the first intermediate in the aqueous cleavage of the Si-N bond of Si(OSiH3)2(NH2)-NHSiH3 (a cluster model of silicon oxynitride) by HF with H3PO4 (3 further explicit waters, etchant at 1 mol/L, its parts already together, associative path; at this point: adduct) was studied in B3LYP-D4/C-PCM, where its length of the Si–N bond to the leaving group equals 1.718 Å. Within ωB97X-D3(BJ), the product complex of the gas-phase reaction Mo(N(CH3)2)4 + Si(NH2)4 → Mo(N(CH3)2)3(NH2) + Si(NH2)3(N(CH3)2) (singlet; second reactant: a molecular model of an amino group; surface modeled: silicon nitride) (remark: spin-contaminated) is found to have a Si-N internuclear distance for the bond formed in going from reactants to products of 1.72 Å and a MBO of the Si–N bond that forms in the reaction of 1.11. Within B3LYP-D4/C-PCM, the transition state in the aqueous cleavage of the Si-N bond of Si(CH3)3-NHSiH3 (a cluster model of SiCN) by H3PO4 with H3O⁺ (3 further explicit waters, etchant at 1 mol/L, its parts already together, direct path with no adduct; at this point: Si-O forms, Si-N breaks and H transfer) is found to have a length of the Si–N bond to the leaving group of 2.528 Å, a modulus of the imaginary frequency ωi of 64 cm⁻¹, a length of the forming Si–O bond of 1.844 Å and an attack angle relative to the bond to the leaving group of 178 °. the second TS of NH3-promoted hydrolytic Si–N bond scission in aqueous SiH(OH)2-NHSiH3 (a molecular model of silicon nitride) (3 further explicit waters, etchant at 1 mol/L, associative path; at this point: H transfer) was studied in B3LYP-D4/C-PCM, where its length of the Si–N bond to the leaving group equals 1.891 Å and its modulus of the imaginary frequency ωi equals 1091 cm⁻¹. the first reaction intermediate in the scission of the Si–N linkage of SiF3–N(CH3)SiH3 (modelling SiCN) by HF assisted by H3O⁺ in water (3 further explicit waters, etchant at 1 mol/L, its parts already together, associative path; at this point: adduct) was studied in B3LYP-D4/C-PCM, where its length of the Si–N bond to the leaving group equals 1.761 Å. the second transition state of water attack on the SiCN model cluster SiF3-N(CH3)SiH3 in aqueous solution (Si–N cleavage pathway) (3 further explicit waters, in pure water, associative path; at this point: H transfer) was studied in B3LYP-D4/C-PCM, where its length of the Si–N bond to the leaving group equals 1.735 Å and its modulus of the imaginary frequency ωi equals 32 cm⁻¹. TS1 of Si(NH2)2(OH)-N(SiH3)2 + H2O (silicon nitride cluster model, Si–N cleavage, NH3-assisted, aq.) (3 further explicit waters, etchant at 1 mol/L, associative path; at this point: Si-O forms and 2 H transfers) was studied in B3LYP-D4/C-PCM, where its length of the Si–N bond to the leaving group equals 1.769 Å, its modulus of the imaginary frequency ωi equals 676 cm⁻¹, its length of the forming Si–O bond equals 1.909 Å and its attack angle relative to the bond to the leaving group equals 93 °. Within B3LYP-D4/C-PCM, the first transition state (TS1) for aqueous Si-N scission in the SiCN model cluster Si(CH3)2(NH2)-NHSiH3 by H3PO4 in the presence of H3O⁺ (3 further explicit waters, etchant at 1 mol/L, its parts already together, associative path; at this point: Si-O forms) (remark: the vibrations don't confirm a saddle) is found to have a length of the Si–N bond to the leaving group of 1.732 Å, a modulus of the imaginary frequency ωi of 20 cm⁻¹, a length of the forming Si–O bond of 2.922 Å and an attack angle relative to the bond to the leaving group of 74 °. the first transition state in the aqueous cleavage of the Si-N bond of SiH(OH)2-NHSiH3 (a cluster model of silicon nitride) by OH⁻ with N(CH3)4⁺ (3 further explicit waters, etchant at 1 mol/L, its parts already together, associative path; at this point: Si-O forms) was studied in B3LYP-D4/C-PCM, where its length of the Si–N bond to the leaving group equals 1.722 Å, its modulus of the imaginary frequency ωi equals 82 cm⁻¹, its length of the forming Si–O bond equals 2.629 Å and its attack angle relative to the bond to the leaving group equals 78 °. Within B3LYP-D4/C-PCM, the sixth intermediate in the aqueous cleavage of the Si-N bond of Si(NH2)2-NH in the ring Si(NH2)2NH(SiH2NH)3 (a cluster model of silicon nitride) by water (helped by H3PO4) (3 further explicit waters, etchant at 1 mol/L, associative path; at this point: adduct) is found to have a length of the Si–N bond to the leaving group of 1.855 Å, an interatomic distance between Si and O in the new bond of 1.636 Å and an entering group–reaction centre–leaving group bond angle of 114 °. Within B3LYP-D4/C-PCM, the second transition state in the aqueous cleavage of the Si-N bond of Si(OPO(OH)2)(OH)2-NHSiH3 (a cluster model of nitride in phosphoric acid) by HF with HCl (3 further explicit waters, etchant at 1 mol/L, its parts already together, associative path; at this point: Si-N breaks) is found to have a length of the Si–N bond to the leaving group of 2.481 Å and a modulus of the imaginary frequency ωi of 157 cm⁻¹. Within B3LYP-D4/C-PCM, INT3 of Si-N bond hydrolysis in the SiF3-NHSi(CH3)3 cluster model of SiCN in water (3 further explicit waters, in pure water, associative path; at this point: adduct) is found to have a length of the Si–N bond to the leaving group of 1.941 Å, an interatomic distance between Si and O in the new bond of 1.641 Å and an entering group–reaction centre–leaving group bond angle of 88 °. Within ωB97X-D3(BJ), the gas-phase addition WO2Cl2 + SiH3N(CH3)2 → WO(N(CH3)2)(SiH3O)Cl2 is found to have a separation in the product of the silicon and nitrogen atoms whose bond was cleaved of 4.68 Å, a Mayer bond order between the formerly bonded Si and N atoms in the product of 0.00, a W–N internuclear separation for the product's new bond of 1.90 Å, a W–N Mayer bond order in the product (new bond) of 1.33, a Si–O internuclear separation for the product's new bond of 1.65 Å and a Si–O Mayer bond order in the product (new bond) of 1.04. transition state 2 of the aqueous SiF3-N(SiH3)2 + H3PO4 reaction (Si-N cleavage, silicon nitride cluster model) (6 further explicit waters, etchant at 1 mol/L, associative path; at this point: H transfer) was studied in B3LYP-D4/C-PCM, where its length of the Si–N bond to the leaving group equals 1.812 Å and its modulus of the imaginary frequency ωi equals 932 cm⁻¹. Within B3LYP-D4/C-PCM, the first transition state in aqueous cleavage of the Si-N bond of Si(OH)3-NHSiH3 (cluster model of silicon nitride) by F⁻ (4 further explicit waters, etchant at 1 mol/L, associative path; at this point: Si-F forms) is found to have a length of the Si–N bond to the leaving group of 1.718 Å, a modulus of the imaginary frequency ωi of 136 cm⁻¹, a length of the forming Si–F bond of 2.169 Å and an attack angle relative to the bond to the leaving group of 80 °. the first transition state of the Si-N bond-breaking wet-etch reaction of Si(OH)3-NHSiH3 (SiN_x cluster model) with aqueous OH⁻ (2 further explicit waters, etchant at 1 mol/L, associative path; at this point: Si-O forms) was studied in B3LYP-D4/C-PCM, where its length of the Si–N bond to the leaving group equals 1.722 Å, its modulus of the imaginary frequency ωi equals 181 cm⁻¹, its length of the forming Si–O bond equals 2.418 Å and its attack angle relative to the bond to the leaving group equals 83 °.